{"compound": "monoclinic ordered In0.5Al0.5P0.5Sb0.5", "space_group": "P2_1/m", "method": "HSEsol", "density of states N(E) averaged over approximately E_F ± 0.4 eV [states/eV per atom]": 0.240}
{"compound": "monoclinic Sc4SbTeSeS", "space_group": "P2/m", "method": "DFT (r2SCAN)", "v_t (polycrystal) [km/s]": 3.108, "elastic Debye temperature θ_D [K]": 366.0}
{"compound": "orthorhombic SrPb2Se3", "space_group": "Immm", "method": "RS-DDH", "calculated band-gap energy [eV]": 1.71}
{"compound": "triclinic CaPt5Sb", "space_group": "P-1", "system": "Sn incorporated on the Sb sublattice, 1 in every 6 substituted", "method": "DFT-PBEsol", "mean dopant–neighbour distance over the 4 closest atoms [Å]": 2.628, "relative change in volume per atom [%]": 0.071}